Calculated properties

[rev-vdW-DF2] the reaction cyclo[C(CH2CH3)(SiCl2)CHCHCHCH]* → cyclo[C(CH2CH3)(SiCl)CHCHCHCH]* + Cl* on Co/Si-terminated CoSi2(110): transition-state Si–Cl bond length for the bond being broken = 2.89 Å, ν‡ (magnitude of the imaginary frequency, fixed slab) = 59 1/cm, transition-state net Bader charge of the adsorbate = -1.41 e, change in forward activation energy on including zero-point energy = -0.03 eV